{"compound": "aluminium trifluoride", "space_group": "P4/nmm", "method": "G₀W₀@r2SCAN", "calculated G0W0+SOC direct band gap [eV]": 13.30, "calculated energy difference between the lowest direct and fundamental quasiparticle gaps (G₀W₀ including spin–orbit coupling) [eV]": 0.00}
{"compound": "KCaAl₂F₉", "space_group": "C222₁", "method": "G₀W₀@r2SCAN", "calculated G0W0+SOC direct band gap [eV]": 12.59, "calculated energy difference between the lowest direct and fundamental quasiparticle gaps (G₀W₀ including spin–orbit coupling) [eV]": 0.00}